Calculations on germanium in silicon (001) strained by −4% and exposed to bismuth at Δμ = −0.15 eV with DFT-r2SCAN yield a surface energy of 0.813 J/m², a clearing potential of -0.837 eV, a distance to a phase boundary of 0.40 eV and a segregation energy of -0.0891 eV.